## Y3Pt12Sn (P4/mmm), neutral interstitial O atom (O_i), supercell size: 32 atoms, reference: pure elements
PBEsol results
formation energy: 0.7 eV

## Nb2Te (C2/m), S substituting for Te (site 2 of 2), 1 in 12
HSEsol results
density of states within about 0.4 eV of the Fermi level: 0.445 states/eV per atom

## Rh2Ge, thin (100)-oriented layer, t ≈ 11 Å, outermost Rh atoms replaced with Au
optB86b-vdW results
calculated band gap: 0.0 eV

## Mg3Ir2CuIn3(10-10) surface (P-62m), film thickness 6.6 Å
vdW-DF-cx results
remark: doubtful: it includes the strain energy of another functional's geometry
surface energy: 1.6 J/m2

## AlInB4SbAs5 (Cm)
HSE06 results
remark: doubtful: it includes the strain energy of another functional's geometry
energy of mixing from Al2B4SbAs5 and In2B4SbAs5 in the Cm structure: 16.40 meV/atom

## ordered Ba0.5Ca0.5(100) surface (P4/nmm), film thickness 9.3 Å
PET-OMat-S (machine-learned potential) results
surface energy: 0.3 J/m2

## LuIrAl (P-62m)
r2SCAN+SOC results
calculated band gap: 0.0 eV

## LaNiO3 (R-3c)
HSE06 results
density of states within about 0.4 eV of the Fermi level: 0.213 states/eV per atom